DFT results

Crystal  Space group  Functional  Remark  Formation energy [eV per atom]
WSnSe4  Imma  DFT (PBEsol)  -  -0.30
Fe3Pt4Ni5  Pmmm  WC  doubtful: it includes the strain energy of another functional's geometry  -0.15
Pd8Sn3PbGe4  Cm  PET-OMAD-S (machine-learned potential)  -  -0.50
BaFeCoAs2  I-4m2  MACE-MPA-0 (machine-learned potential)  -  -0.58
ordered AlSb0.25As0.75  P-43m  DFT (PBE)  -  -0.38
ordered Ga0.8Al0.2P0.8As0.2  R3m  WC  doubtful: it includes the strain energy of another functional's geometry  -0.41
BeIBr  Ima2  PBE+D3(BJ)  -  -0.98
NaAgSc2Te4  P4/mmm  DFT-LDA  -  -0.89